Relaxed structures from a DFT study of interstitial O near the interface of amorphous HfO2 on monolayer MoS2

They can include metastable forms and reference structures, such as a clean host or a free molecule. Learned potentials proposed many of the starting structures, and made any amorphous part.

A periodic cell (H8Hf46Mo16O97S32), relaxed in r2SCAN+rVV10:
199
Lattice="12.6898 0 0 0 10.9897 0 0 0 19.6023" pbc="T T T"
S 7.609 1.431 1.529
S 6.022 4.166 1.531
S 9.223 4.158 1.539
S 1.283 6.918 1.527
S 4.426 6.937 1.548
S 7.614 6.925 1.507
S 10.807 6.907 1.502
S 2.872 9.692 1.535
S 9.21 9.705 1.53
S 12.4 9.689 1.503
S 1.28 1.427 1.563
S 4.429 1.433 1.552
S 10.792 1.438 1.57
S 2.851 4.165 1.567
S 12.393 4.172 1.552
S 6.022 9.691 1.554
Mo 10.812 8.75 3.044
Mo 2.856 0.516 3.123
Mo 6.027 0.523 3.106
Mo 9.192 0.525 3.1
Mo 12.38 0.504 3.102
Mo 1.272 3.255 3.128
Mo 4.448 3.261 3.11
Mo 7.618 3.264 3.083
Mo 10.803 3.272 3.117
Mo 2.863 6.007 3.103
Mo 6.034 6.011 3.075
Mo 9.203 6.011 3.062
Mo 12.388 6.009 3.09
Mo 1.285 8.753 3.073
Mo 4.447 8.763 3.102
Mo 7.613 8.753 3.069
S 6.044 4.193 4.643
S 9.197 4.198 4.647
S 4.462 6.924 4.648
S 7.623 6.929 4.622
S 10.777 6.929 4.608
S 9.216 9.637 4.588
S 12.388 9.638 4.612
S 1.253 1.41 4.671
S 4.447 1.433 4.676
S 7.607 1.444 4.66
S 10.773 1.422 4.665
S 2.876 4.182 4.678
S 12.381 4.201 4.672
S 1.283 6.93 4.65
S 2.855 9.658 4.66
S 6.045 9.668 4.658
H 9.012 10.121 6.685
H 11.252 7.44 6.966
O 2.495 2.057 7.222
H 9.017 3.409 7.152
O 12.055 2.587 7.337
O 11.893 10.683 7.26
H 6.289 5.422 7.426
O 12.13 7.522 7.361
O 9.146 10.795 7.363
Hf 10.713 1.21 7.548
O 6.708 6.293 7.547
O 1.59 4.773 7.611
O 3.641 6.618 7.638
O 5.327 3.876 7.791
O 4.306 9.805 7.808
O 8.949 2.812 7.918
O 1.9 9.795 7.952
Hf 3.099 0.531 8.312
O 5.172 1.094 8.256
Hf 1.032 2.862 8.335
Hf 3.592 4.722 8.274
O 11.011 4.997 8.337
Hf 12.652 9.302 8.386
O 7.568 8.974 8.475
Hf 0.098 5.828 8.561
Hf 3.249 8.233 8.617
Hf 6.595 2.59 8.655
Hf 5.98 10.211 8.837
O 1.29 7.526 9.047
O 7.5 0.672 9.251
O 1.037 1.119 9.289
Hf 7.207 7.04 9.251
O 10.467 0.717 9.447
O 9.116 6.432 9.421
O 10.707 8.845 9.403
Hf 9.102 10.06 9.407
O 2.971 3.19 9.585
O 7.484 4.397 9.557
Hf 9.615 4.4 9.607
O 5.3 8.089 9.558
O 0.566 4.259 9.886
O 3.714 5.533 10.164
O 3.166 0.187 10.316
O 0.43 9.723 10.338
O 5.952 2.537 10.52
O 12.211 6.547 10.451
O 11.12 3.187 10.588
O 3.059 8.297 10.741
O 5.785 10.571 10.772
Hf 10.222 7.353 10.932
O 8.449 8.537 10.852
O 8.557 2.644 11.021
O 6.503 6.22 11.085
Hf 1.164 0.529 11.181
Hf 0.878 7.965 11.155
Hf 10.313 1.562 11.328
Hf 4.625 6.977 11.273
O 8.877 10.928 11.321
Hf 7.103 1.059 11.427
O 10.269 5.342 11.373
Hf 2.976 3.97 11.454
Hf 6.863 4.156 11.556
Hf 12.211 4.668 11.634
Hf 4.037 10.187 11.848
O 1.528 5.375 11.973
O 1.795 2.295 12.098
O 11.65 8.275 12.118
O 12.055 0.762 12.204
O 4.908 4.224 12.29
O 5.236 8.598 12.481
O 2.062 10.223 12.464
Hf 8.279 9.298 12.766
O 6.863 2.424 13.048
O 8.226 4.666 13.03
O 9.3 7.392 12.987
O 1.527 7.866 13.009
O 4.531 0.619 13.054
O 3.773 6.534 13.108
O 7.13 10.866 13.178
O 9.827 1.694 13.313
O 12.319 3.565 13.379
O 9.972 9.84 13.524
O 12.212 6.143 13.644
O 2.822 3.994 13.699
Hf 1.821 6.064 13.967
Hf 11.079 7.94 14.046
Hf 1.336 2.595 14.144
Hf 11.206 0.364 14.153
O 6.055 5.944 14.166
Hf 8.552 3.005 14.293
Hf 5.036 7.722 14.317
Hf 5.903 0.876 14.449
Hf 4.682 4.45 14.445
Hf 8.088 6.277 14.388
O 7.205 8.305 14.394
Hf 1.62 9.434 14.353
O 12.277 9.588 14.541
O 1.721 0.534 14.641
O 3.568 9.075 14.819
O 10.041 6.164 15.131
O 4.792 2.487 15.153
Hf 11.595 4.757 15.17
O 0.988 4.579 15.298
O 12.47 1.769 15.389
O 1.353 7.521 15.358
O 7.528 1.774 15.54
O 10.189 3.284 15.488
O 7.834 4.526 15.5
O 3.483 5.843 15.451
O 5.707 10.281 15.66
O 10.198 0.525 15.816
O 9.975 8.688 15.861
O 2.248 2.576 16.162
O 5.255 7.759 16.353
O 12.029 6.483 16.475
O 7.893 6.913 16.476
O 5.342 4.514 16.581
Hf 7.097 8.857 16.571
O 1.667 9.665 16.603
Hf 1.293 0.676 16.672
Hf 3.929 9.519 16.825
Hf 11.195 2.068 17.104
Hf 4.244 2.451 17.111
O 11.942 4.023 17.128
Hf 10.213 7.1 17.105
O 8.091 10.482 17.097
Hf 0.857 7.739 17.233
O 3.363 0.512 17.276
Hf 1.278 4.074 17.263
Hf 7.252 5.044 17.328
Hf 10.283 10.168 17.348
O 12.122 0.135 17.383
Hf 3.886 6.03 17.423
Hf 7.74 1.5 17.506
O 1.699 5.953 17.835
O 3.092 7.938 17.79
O 5.802 1.558 17.943
O 11.655 8.479 17.905
O 3.309 4.036 18.024
O 7.894 3.392 18.101
O 5.678 9.39 18.131
O 9.705 1.161 18.205
O 0.775 2.21 18.154
O 9.221 5.635 18.218
O 9.01 8.503 18.256
O 5.736 6.088 18.513
H 5.874 10.232 18.566
H 9.6 4.868 18.662
O 12.234 2.187 18.957
H 5.915 6.87 19.05
H 8.904 8.349 19.201

A periodic cell (H8Hf46Mo16O97S32, charge +1, net moment 1 μB), relaxed in r2SCAN+rVV10:
199
Lattice="12.6898 0 0 0 10.9897 0 0 0 19.6023" pbc="T T T"
O 0.066 4.298 0.149
S 1.549 1.503 1.537
S 7.843 1.501 1.494
S 11.062 1.503 1.497
S 6.263 4.245 1.533
S 9.466 4.223 1.499
S 1.552 6.979 1.537
S 7.847 6.977 1.5
S 11.064 6.964 1.472
S 3.136 9.748 1.542
S 6.267 9.749 1.545
S 12.671 9.74 1.478
S 9.465 9.753 1.472
S 4.684 1.507 1.557
S 3.123 4.245 1.588
S 12.687 4.249 1.631
S 4.676 7.004 1.586
Mo 9.453 0.585 3.026
Mo 9.457 6.072 3.032
Mo 7.873 8.82 3.043
Mo 11.063 8.813 3.004
Mo 3.108 0.58 3.115
Mo 6.284 0.586 3.09
Mo 12.633 0.567 3.063
Mo 1.567 3.301 3.141
Mo 4.708 3.33 3.125
Mo 7.87 3.333 3.055
Mo 11.028 3.315 3.074
Mo 3.118 6.077 3.139
Mo 6.286 6.076 3.091
Mo 12.638 6.109 3.091
Mo 1.544 8.815 3.073
Mo 4.704 8.829 3.118
S 9.483 9.721 4.541
S 7.887 1.504 4.612
S 11.013 1.467 4.609
S 6.318 4.248 4.648
S 9.45 4.26 4.616
S 12.616 4.25 4.624
S 7.893 7 4.611
S 11.008 7.008 4.582
S 6.32 9.739 4.648
S 12.626 9.71 4.583
S 1.5 1.454 4.652
S 4.707 1.489 4.67
S 3.14 4.244 4.705
S 1.527 7.007 4.67
S 4.724 6.994 4.676
S 3.106 9.729 4.66
H 9.019 10.077 6.697
H 11.105 7.406 7.123
O 2.432 2.011 7.202
H 9 3.389 7.169
O 11.812 10.62 7.234
O 12.014 2.546 7.31
O 9.075 10.789 7.343
H 6.253 5.401 7.414
O 12.032 7.484 7.38
O 6.674 6.275 7.512
Hf 10.668 1.171 7.576
O 1.526 4.738 7.594
O 3.578 6.596 7.589
O 5.265 3.845 7.758
O 4.238 9.768 7.806
O 8.913 2.771 7.915
O 1.834 9.754 7.938
O 5.099 1.057 8.247
Hf 3.033 0.484 8.319
Hf 0.975 2.831 8.345
Hf 3.534 4.703 8.251
O 10.948 4.954 8.338
Hf 12.588 9.264 8.405
O 7.503 8.945 8.465
Hf 0.033 5.791 8.569
Hf 3.185 8.189 8.617
Hf 6.522 2.556 8.655
Hf 5.913 10.175 8.841
O 1.225 7.49 9.036
O 7.431 0.644 9.24
Hf 7.139 7.007 9.247
O 0.965 1.08 9.283
O 9.048 6.4 9.42
O 10.633 8.816 9.4
Hf 9.028 10.028 9.411
O 10.424 0.671 9.455
O 7.408 4.367 9.542
O 5.23 8.051 9.549
O 2.906 3.16 9.552
Hf 9.542 4.369 9.617
O 0.518 4.224 9.892
O 3.633 5.518 10.131
O 3.094 0.147 10.313
O 0.37 9.678 10.35
O 12.131 6.515 10.443
O 5.874 2.506 10.511
O 11.057 3.156 10.583
O 2.988 8.26 10.744
O 8.37 8.507 10.843
O 5.72 10.536 10.772
Hf 10.146 7.323 10.943
O 8.486 2.621 11.008
O 6.427 6.188 11.075
Hf 1.09 0.496 11.192
Hf 0.811 7.91 11.173
Hf 10.24 1.536 11.333
Hf 4.546 6.938 11.286
O 8.804 10.901 11.313
Hf 7.029 1.032 11.429
Hf 2.868 3.957 11.434
O 10.194 5.309 11.38
Hf 6.774 4.131 11.549
Hf 12.137 4.642 11.642
Hf 3.967 10.154 11.855
O 1.447 5.392 11.955
O 1.72 2.276 12.089
O 11.575 8.235 12.128
O 11.976 0.724 12.207
O 4.807 4.214 12.266
O 5.161 8.562 12.483
O 1.998 10.213 12.48
Hf 8.188 9.264 12.763
O 4.473 0.596 13.038
O 6.781 2.408 13.034
O 8.13 4.648 13.025
O 9.215 7.361 12.984
O 1.45 7.853 13.027
O 3.685 6.51 13.112
O 7.066 10.851 13.184
O 9.735 1.655 13.303
O 12.255 3.55 13.375
O 9.885 9.793 13.527
O 12.137 6.117 13.633
O 2.716 3.998 13.685
Hf 1.723 6.036 13.989
Hf 11.11 0.32 14.149
Hf 11 7.907 14.062
Hf 1.266 2.569 14.164
O 5.963 5.915 14.176
Hf 8.47 2.991 14.279
Hf 4.946 7.698 14.33
Hf 5.826 0.863 14.45
Hf 4.58 4.431 14.432
Hf 7.994 6.257 14.386
O 7.119 8.288 14.389
Hf 1.547 9.425 14.377
O 12.194 9.554 14.556
O 1.665 0.518 14.668
O 3.504 9.08 14.83
O 4.703 2.471 15.137
O 9.934 6.136 15.126
Hf 11.514 4.746 15.158
O 12.375 1.71 15.339
O 10.123 3.238 15.443
O 0.881 4.539 15.359
O 3.407 5.834 15.446
O 1.32 7.509 15.368
O 7.451 1.767 15.536
O 7.744 4.5 15.511
O 5.649 10.294 15.688
O 10.099 0.506 15.82
O 9.843 8.688 15.887
O 2.172 2.576 16.154
O 11.925 6.552 16.373
O 5.194 7.779 16.356
O 7.786 6.898 16.47
O 5.215 4.472 16.606
Hf 7.029 8.868 16.571
O 1.587 9.644 16.638
Hf 1.211 0.684 16.714
Hf 3.844 9.494 16.844
Hf 11.151 2.053 17.027
Hf 4.152 2.442 17.104
O 11.741 4.058 17.138
Hf 10.104 7.078 17.098
Hf 0.761 7.715 17.228
O 8.006 10.506 17.19
O 3.276 0.503 17.313
Hf 7.127 5.046 17.321
O 11.996 0.063 17.389
Hf 1.113 3.961 17.38
Hf 3.731 5.967 17.428
Hf 10.181 10.15 17.368
Hf 7.676 1.533 17.5
O 1.578 5.928 17.809
O 3.026 7.902 17.816
O 5.733 1.559 17.932
O 0.435 2.14 18.003
O 11.532 8.422 17.951
O 3.178 3.983 18.077
O 9.681 1.249 18.21
O 7.764 3.419 18.153
O 9.109 5.637 18.237
O 5.603 9.387 18.158
O 8.872 8.469 18.257
O 5.602 6.102 18.518
H 5.812 10.258 18.527
H 9.502 4.822 18.57
H 5.754 6.989 18.87
H 8.716 8.225 19.174

A periodic cell (H8Hf46Mo16O97S32, charge -1, net moment 1 μB), relaxed in r2SCAN+rVV10:
199
Lattice="12.6898 0 0 0 10.9897 0 0 0 19.6023" pbc="T T T"
S 1.281 1.417 1.541
S 4.436 1.42 1.539
S 7.612 1.419 1.516
S 10.805 1.431 1.542
S 9.209 4.147 1.529
S 12.396 4.146 1.533
S 6.025 4.152 1.525
S 1.288 6.9 1.51
S 4.43 6.918 1.538
S 7.616 6.907 1.498
S 10.802 6.889 1.485
S 2.875 9.673 1.519
S 6.026 9.674 1.537
S 9.213 9.688 1.513
S 12.401 9.67 1.487
S 2.853 4.151 1.559
Mo 10.814 8.733 3.03
Mo 2.858 0.5 3.103
Mo 6.031 0.505 3.092
Mo 9.201 0.511 3.076
Mo 12.385 0.488 3.086
Mo 1.275 3.239 3.119
Mo 4.45 3.245 3.103
Mo 7.619 3.25 3.079
Mo 10.8 3.259 3.099
Mo 2.864 5.992 3.094
Mo 6.035 5.996 3.069
Mo 9.204 5.993 3.054
Mo 12.389 5.99 3.067
Mo 1.286 8.737 3.057
Mo 4.451 8.747 3.088
Mo 7.617 8.74 3.057
S 7.616 1.422 4.645
S 10.778 1.409 4.646
S 6.044 4.177 4.638
S 9.201 4.181 4.64
S 1.279 6.913 4.634
S 4.462 6.911 4.639
S 7.626 6.917 4.613
S 10.784 6.911 4.593
S 2.857 9.644 4.643
S 9.222 9.628 4.574
S 12.389 9.624 4.598
S 6.048 9.653 4.646
S 1.257 1.392 4.656
S 4.449 1.412 4.661
S 2.875 4.167 4.67
S 12.38 4.186 4.655
H 9.033 10.111 6.693
H 11.221 7.44 7
O 2.496 2.052 7.216
H 9.024 3.408 7.16
O 12.06 2.581 7.329
O 11.893 10.676 7.255
H 6.302 5.424 7.446
O 12.113 7.522 7.358
O 9.153 10.791 7.366
Hf 10.718 1.205 7.564
O 1.593 4.777 7.607
O 6.723 6.295 7.557
O 3.641 6.622 7.644
O 5.332 3.876 7.799
O 4.307 9.807 7.811
O 8.951 2.803 7.918
O 1.9 9.799 7.95
Hf 3.102 0.533 8.316
O 5.177 1.094 8.258
Hf 1.036 2.866 8.336
Hf 3.596 4.724 8.284
O 11.001 4.999 8.33
Hf 12.65 9.298 8.393
O 7.577 8.973 8.488
Hf 0.092 5.827 8.563
Hf 3.244 8.238 8.623
Hf 6.602 2.588 8.668
Hf 5.983 10.208 8.846
O 1.281 7.531 9.037
O 7.506 0.669 9.253
O 1.04 1.123 9.289
Hf 7.218 7.038 9.27
O 9.124 6.439 9.44
O 10.714 8.847 9.413
Hf 9.109 10.057 9.424
O 10.479 0.715 9.457
O 2.967 3.192 9.582
O 7.489 4.4 9.562
Hf 9.618 4.404 9.62
O 5.304 8.094 9.559
O 0.551 4.262 9.87
O 3.735 5.525 10.167
O 3.168 0.184 10.315
O 0.431 9.728 10.339
O 5.955 2.533 10.527
O 12.207 6.55 10.452
O 11.119 3.187 10.588
O 3.053 8.292 10.736
O 5.786 10.574 10.774
O 8.46 8.542 10.869
O 8.561 2.64 11.018
Hf 10.233 7.354 10.973
O 6.508 6.224 11.095
Hf 1.165 0.532 11.186
Hf 0.861 7.969 11.169
Hf 10.322 1.565 11.348
Hf 4.625 6.984 11.277
O 8.891 10.933 11.329
Hf 7.111 1.056 11.438
O 10.269 5.338 11.383
Hf 3.002 3.962 11.47
Hf 6.869 4.153 11.572
Hf 12.22 4.671 11.645
Hf 4.039 10.197 11.861
O 1.547 5.358 11.96
O 1.813 2.29 12.091
O 11.654 8.277 12.147
O 12.064 0.758 12.211
O 4.927 4.222 12.297
O 5.222 8.605 12.477
O 2.064 10.229 12.468
Hf 8.308 9.298 12.79
O 4.553 0.636 13.043
O 8.222 4.657 13.043
O 9.309 7.393 13.008
O 1.517 7.867 13.01
O 6.884 2.418 13.052
O 3.764 6.549 13.1
O 7.141 10.859 13.177
O 9.838 1.697 13.327
O 12.313 3.536 13.355
O 9.993 9.847 13.548
O 12.207 6.105 13.566
O 2.848 3.983 13.69
Hf 1.836 6.055 13.965
Hf 1.351 2.585 14.147
Hf 11.093 7.907 14.124
Hf 11.221 0.37 14.181
O 6.037 5.944 14.166
Hf 8.56 3.01 14.326
Hf 5.024 7.73 14.318
Hf 8.065 6.277 14.394
O 7.182 8.309 14.371
Hf 1.619 9.441 14.367
Hf 5.922 0.863 14.458
Hf 4.7 4.434 14.482
O 12.279 9.578 14.587
O 1.7 0.535 14.656
O 3.575 9.112 14.809
Hf 11.599 4.755 15.112
O 9.997 6.099 15.103
O 4.828 2.464 15.156
O 0.986 4.556 15.271
O 1.457 7.524 15.344
O 12.478 1.8 15.403
O 3.483 5.822 15.447
O 7.547 1.755 15.547
O 10.205 3.265 15.513
O 7.806 4.512 15.524
O 5.699 10.272 15.651
O 10.226 0.55 15.844
O 9.943 8.671 15.854
O 2.32 2.585 16.103
O 11.993 6.674 16.197
O 7.864 6.935 16.429
O 5.228 7.759 16.351
O 5.312 4.489 16.596
Hf 7.075 8.855 16.561
O 1.647 9.67 16.626
Hf 1.271 0.727 16.72
Hf 3.896 9.514 16.834
Hf 4.277 2.452 17.113
O 11.952 4.198 17.079
Hf 10.157 7.04 17.103
O 8.092 10.458 17.058
Hf 11.205 2.117 17.152
Hf 0.833 7.727 17.197
O 3.339 0.521 17.302
Hf 1.3 3.987 17.261
Hf 7.358 5.049 17.399
Hf 3.877 6.005 17.416
Hf 10.288 10.143 17.35
O 12.096 0.126 17.459
Hf 7.756 1.462 17.516
O 1.649 5.936 17.79
O 3.097 7.92 17.803
O 5.804 1.466 17.924
O 11.642 8.4 17.944
O 0.57 2.251 18.016
O 3.296 4.01 18.06
O 9.242 5.572 18.115
O 5.653 9.434 18.124
O 9.705 1.052 18.243
O 7.789 3.328 18.168
O 8.984 8.482 18.251
H 9.966 4.34 18.423
O 5.755 6.078 18.498
H 5.83 10.328 18.458
O 10.566 3.499 18.626
H 5.92 6.868 19.028
H 8.896 8.259 19.183

A periodic cell (H8Hf46Mo16O97S32), relaxed in r2SCAN+rVV10:
199
Lattice="12.6898 0 0 0 10.9897 0 0 0 19.6023" pbc="T T T"
S 1.361 1.413 1.54
S 4.509 1.418 1.544
S 7.681 1.413 1.504
S 10.885 1.424 1.528
S 9.293 4.139 1.51
S 12.481 4.143 1.526
S 6.095 4.152 1.524
S 1.369 6.897 1.517
S 7.684 6.902 1.494
S 10.883 6.883 1.477
S 2.954 9.669 1.526
S 6.099 9.668 1.542
S 9.291 9.679 1.501
S 12.485 9.662 1.484
S 2.934 4.152 1.568
S 4.501 6.92 1.554
Mo 9.281 5.986 3.04
Mo 10.892 8.728 3.021
Mo 2.934 0.496 3.106
Mo 6.107 0.502 3.091
Mo 9.277 0.506 3.06
Mo 12.46 0.482 3.078
Mo 1.352 3.235 3.118
Mo 4.527 3.242 3.108
Mo 7.698 3.246 3.065
Mo 10.879 3.252 3.086
Mo 2.939 5.99 3.106
Mo 6.111 5.992 3.073
Mo 12.466 5.985 3.064
Mo 1.363 8.733 3.062
Mo 4.527 8.745 3.1
Mo 7.696 8.735 3.053
S 7.698 1.421 4.632
S 10.848 1.403 4.632
S 6.13 4.169 4.637
S 9.28 4.174 4.624
S 12.451 4.179 4.649
S 1.348 6.91 4.641
S 7.709 6.911 4.609
S 10.856 6.905 4.582
S 9.302 9.627 4.564
S 12.462 9.621 4.595
S 6.131 9.652 4.648
S 1.327 1.387 4.652
S 4.526 1.408 4.665
S 2.95 4.161 4.677
S 4.541 6.908 4.651
S 2.931 9.643 4.651
H 9.013 10.101 6.686
H 11.232 7.438 6.966
O 2.481 2.041 7.224
H 8.993 3.398 7.156
O 12.037 2.572 7.333
O 11.87 10.663 7.258
H 6.277 5.418 7.427
O 12.111 7.515 7.359
O 9.124 10.781 7.361
Hf 10.696 1.193 7.551
O 1.572 4.761 7.603
O 6.695 6.288 7.554
O 3.621 6.61 7.64
O 5.31 3.864 7.795
O 4.288 9.793 7.82
O 8.922 2.802 7.922
O 1.882 9.784 7.958
Hf 3.083 0.519 8.319
O 5.155 1.083 8.265
Hf 1.016 2.851 8.331
Hf 3.575 4.714 8.273
O 10.988 4.987 8.338
Hf 12.633 9.289 8.394
O 7.549 8.96 8.489
Hf 0.077 5.819 8.553
Hf 3.227 8.222 8.627
Hf 6.575 2.58 8.664
Hf 5.963 10.199 8.848
O 1.267 7.514 9.048
O 7.484 0.66 9.258
O 1.018 1.11 9.292
Hf 7.185 7.024 9.267
O 9.095 6.424 9.434
O 10.69 8.836 9.413
Hf 9.085 10.047 9.414
O 10.452 0.708 9.45
O 2.95 3.183 9.584
O 7.458 4.392 9.57
Hf 9.591 4.392 9.611
O 5.277 8.075 9.571
O 0.551 4.253 9.877
O 3.703 5.521 10.166
O 3.146 0.177 10.324
O 0.413 9.709 10.348
O 12.18 6.538 10.444
O 5.934 2.524 10.532
O 11.103 3.176 10.583
O 3.03 8.283 10.751
O 5.768 10.562 10.78
O 8.431 8.529 10.862
O 8.541 2.634 11.022
Hf 10.203 7.342 10.953
O 6.476 6.209 11.106
Hf 1.144 0.514 11.183
Hf 0.848 7.945 11.167
Hf 10.297 1.556 11.335
Hf 4.595 6.97 11.286
O 8.869 10.919 11.329
Hf 7.09 1.047 11.434
O 10.244 5.327 11.378
Hf 2.948 3.964 11.453
Hf 6.836 4.144 11.569
Hf 12.194 4.666 11.618
Hf 4.019 10.188 11.862
O 1.514 5.385 11.96
O 1.78 2.283 12.1
O 11.628 8.263 12.139
O 12.039 0.75 12.214
O 4.874 4.208 12.306
O 5.208 8.595 12.48
O 2.046 10.222 12.479
Hf 8.27 9.284 12.775
O 8.197 4.653 13.04
O 9.275 7.383 13.001
O 1.487 7.855 13.023
O 4.533 0.618 13.059
O 6.866 2.412 13.06
O 3.74 6.541 13.133
O 7.124 10.854 13.184
O 9.819 1.692 13.326
O 12.3 3.563 13.364
O 9.964 9.825 13.539
O 12.164 6.107 13.566
O 2.767 4.007 13.707
Hf 1.802 6.051 13.979
Hf 1.315 2.572 14.146
Hf 11.059 7.925 14.091
Hf 11.19 0.347 14.16
O 6.005 5.935 14.188
Hf 8.541 3 14.314
Hf 5.015 7.738 14.323
Hf 8.036 6.269 14.386
O 7.165 8.299 14.384
Hf 1.604 9.434 14.369
Hf 5.907 0.861 14.459
Hf 4.647 4.435 14.46
O 12.258 9.568 14.582
O 1.692 0.531 14.663
O 3.561 9.113 14.819
O 4.803 2.473 15.148
Hf 11.562 4.785 15.066
O 9.97 6.124 15.111
O 12.447 1.771 15.376
O 0.887 4.552 15.376
O 1.444 7.52 15.36
O 10.219 3.29 15.503
O 7.799 4.506 15.514
O 3.428 5.784 15.475
O 7.535 1.759 15.557
O 5.693 10.27 15.669
O 10.187 0.522 15.831
O 9.889 8.687 15.865
O 2.293 2.591 16.103
O 11.978 6.676 16.199
O 5.205 7.752 16.358
O 7.836 6.909 16.454
O 5.296 4.486 16.604
Hf 7.069 8.854 16.583
O 1.631 9.672 16.628
Hf 1.261 0.718 16.709
Hf 3.891 9.522 16.837
Hf 11.184 2.056 17.098
Hf 4.259 2.447 17.105
Hf 10.16 7.084 17.076
O 8.063 10.476 17.116
Hf 0.819 7.739 17.206
O 3.325 0.527 17.297
Hf 1.324 3.978 17.316
O 11.834 4.327 17.282
Hf 7.232 5.038 17.349
O 12.075 0.107 17.444
Hf 3.837 6.039 17.425
Hf 10.247 10.154 17.369
Hf 7.739 1.494 17.53
O 1.626 5.948 17.812
O 3.067 7.934 17.806
O 5.789 1.506 17.929
O 11.604 8.409 17.93
O 0.518 2.264 17.971
O 7.809 3.377 18.138
O 3.268 4.004 18.059
O 5.642 9.397 18.136
O 9.711 1.115 18.23
O 9.185 5.627 18.178
O 8.946 8.474 18.244
O 10.923 3.73 18.274
H 9.727 4.815 18.384
O 5.697 6.082 18.509
H 5.842 10.256 18.536
H 5.87 6.864 19.047
H 8.841 8.252 19.176
